Calculated properties

formula, space group, system, method, a-axis length [angstrom], length of lattice vector c [angstrom], average distance from the impurity site to the 6 nearest atoms [angstrom], relative change in mean atomic volume [%]
Zr₂ScMgC, "P4/mmm, No. 123", "O atom occupying a C lattice site, 1/6 substitution", r2SCAN, 4.591, 4.548, 2.300, -1.266